NbTe2 (niobium ditelluride) in R-3m; r2SCAN+rVV10; net magnetic moment μ: 0.0 μ_B/atom